Calculated properties

[HSE06] hexagonal La2O3 (P-3m1), Si on La's site next to Sr on La's site, charge +1, spin 1/2, about C1 symmetry, nucleus: La with 7 O at 2.33 to 2.69 Å, 2.61 Å from the atom with the most spin (remark: a lower, rearranged state exists; the isotropic part lacks core polarization): eigenvalue of the ¹³⁹La hyperfine interaction tensor with the smallest absolute value = -19.5 MHz, principal ¹³⁹La hyperfine coupling of second-largest magnitude = -19.6 MHz, lanthanum-139 principal hyperfine constant Azz (largest in magnitude) = 72.0 MHz
[PBEsol on r²SCAN geometries] AlN2Ti (I41/amd, no. 141), vacancy-mediated iridium diffusion on the nitrogen sublattice, an ordered alloy (remark: not checked against measurements): Eb(solute–vacancy), with Eb > 0 for attraction = 1.18 eV